First-principles data

Within r2SCAN+rVV10 shifted to the HSE06 gap, SnAl$_{2}$OCl$_{6}$ (P2$_{1}$/c) is found to have an energy at which direct absorption first reaches 1 per micrometre of 4.98 eV, a theoretical E<sub>onset</sub> − E<sub>g</sub> of 0.05 eV, an energy at which direct absorption first reaches 10 per micrometre of 5.22 eV, an optical absorption coefficient for vertical transitions at a wavelength of 589 nm of 0.00 per μm and an ideal solar cell efficiency for a 0.5 μm thick absorber with direct absorption only of 0.0 %. SrAl<sub>2</sub> (P4/nmm) was studied in DFT-r2SCAN, where its Al–Al nearest-neighbor distance equals 2.75 Å and its Sr–Al nearest-neighbor distance equals 3.31 Å. YGa<sub>3</sub> (P6<sub>3</sub>/mmc) was studied in DFT-r2SCAN, where its PDOS(E<sub>F</sub>) of yttrium 4d orbitals per eV per atom of Y equals 0.37, its PDOS(E<sub>F</sub>) of gallium 4s orbitals per eV per atom of Ga equals 0.029 and its PDOS(E<sub>F</sub>) of gallium 4p orbitals per eV per atom of Ga equals 0.17. CaSbTe<sub>2</sub> (P4/mmm) was studied in r2SCAN+rVV10, where its CIELAB lightness L* equals 81, its colour parameter a* equals -2, its CIE b* equals 13 and its C* equals 13. Within DFT-r2SCAN, Zr<sub>3</sub>N<sub>2</sub> (R-3c) is found to have a reflectance dip wavelength of 530 nm and a R<sub>min</sub> at the reflectivity dip of 38 %. Y<sub>3</sub>Pd<sub>2</sub>Zn (P4/mmm) was studied in DFT-r2SCAN, where its DOS at E<sub>F</sub> equals 0.62 per eV per atom. Pd<sub>5</sub>AgGa (P4/mmm) was studied in DFT-r2SCAN, where its C<sub>abs</sub>/V of a small sphere in water (400–700 nm) equals 20 μm²/μm³ and its C<sub>abs</sub>/V of a small sphere in water (700–1350 nm) equals 5.3 μm²/μm³. Ti<sub>2</sub>TaPtN (P4/mmm) was studied in DFT-r2SCAN, where its 3d-projected electron count per Ti site in the occupied bands equals 2.8, its normalized first moment of the occupied Ti 3d projected density of states about E<sub>F</sub> equals -2.30 eV, its 5d-projected electron count per Ta site in the occupied bands equals 3.8, its normalized first moment of the occupied Ta 5d projected density of states about E<sub>F</sub> equals -3.00 eV, its 5d-projected electron count per Pt site in the occupied bands equals 8.8 and its normalized first moment of the occupied Pt 5d projected density of states about E<sub>F</sub> equals -3.89 eV. Li<sub>4</sub>Mn<sub>3</sub>Sb(PO<sub>4</sub>)<sub>4</sub> (P1) was studied in r2SCAN+U shifted to the HSE06 gap, where its theoretical E<sub>onset</sub> − E<sub>g</sub> equals 1.16 eV, its energy at which direct absorption first reaches 10 per micrometre equals 3.73 eV, its optical absorption coefficient for vertical transitions at a wavelength of 589 nm equals 0.00 per μm and its ideal solar cell efficiency for a 0.5 μm thick absorber with direct absorption only equals 0.9 %. AcNdNa$_{2}$Te$_{4}$ (P2/m) was studied in r2SCAN+rVV10, where its Nd–Te nearest-neighbor distance equals 3.19 Å, its Na–Te nearest-neighbor distance equals 3.22 Å and its Ac–Te nearest-neighbor distance equals 3.30 Å. UCr$_{2}$Na$_{3}$Se$_{6}$ (C2/m) was studied in DFT-HSE06, where its theoretical E<sub>g</sub> equals 0.08 eV. Within DFT-r2SCAN, SrAg<sub>2</sub>GaSn (Imm2) is found to have a PDOS(E<sub>F</sub>) of strontium 4d orbitals per eV per atom of Sr of 0.70, a PDOS(E<sub>F</sub>) of silver 4d orbitals per eV per atom of Ag of 0.053, a PDOS(E<sub>F</sub>) of gallium 4s orbitals per eV per atom of Ga of 0.051, a PDOS(E<sub>F</sub>) of gallium 4p orbitals per eV per atom of Ga of 0.60, a PDOS(E<sub>F</sub>) of tin 5s orbitals per eV per atom of Sn of 0.043 and a PDOS(E<sub>F</sub>) of tin 5p orbitals per eV per atom of Sn of 0.40.